[r2SCAN meta-GGA] Σ7 (21-30)[0001] symmetric tilt grain boundary in hcp Ru, tensile test normal to the boundary, 0 K, zero in-plane strain, 54-site bicrystal, min. width 4.3 Å, GB separation 12 Å (remark: not checked against measurements): change of theoretical tensile strength versus perfect crystal, same pulling direction, smallest cell = -33.3 %